{"formula": "Sc4YN5", "sg": "C2/m", "case": "neutral nitrogen-site vacancy (VN) (next to 4 Sc and 2 Y), calculated in a cell of 50 atoms", "xc": "r²SCAN", "remark": "doubtful", "net spin magnetization integrated over the cell [Bohr magnetons]": 0.000, "maximum spin magnetic moment on a single atom [Bohr magnetons]": 0.000}
{"formula": "InGa3Al2As6", "sg": "P3m1", "case": "lead on the gallium site (PbGa) (site 1 of 3), 1 out of 12", "xc": "PBEsol", "remark": "doubtful", "net spin magnetization integrated over the cell [Bohr magnetons]": 0.381, "maximum spin magnetic moment on a single atom [Bohr magnetons]": 0.042}